DFT results

Ag3NbS2Se2 (Cmm2) by M06-SX → computed energy gap 2.6 eV